With PBEsol on HSE06 geometries, we obtain for Ge on Al's site next to a vacancy of N in wurtzite AlN (P63mc) (charge -3, spin 1/2, about Cs symmetry, nucleus: N with 3 Al at 1.79 to 1.81 Å, 2.72 Å from the atom with the most spin, mean of 2 alike) an isotropic ¹⁴N hyperfine coupling a of 19.6 MHz, an axial ¹⁴N hyperfine coupling b (A∥ = a + 2b) of 4.71 MHz, a quadrupole coupling eQVzz/h of ¹⁴N of 0.23 MHz and a net spin on the atom (in its Voronoi cell) of 0.101 electrons.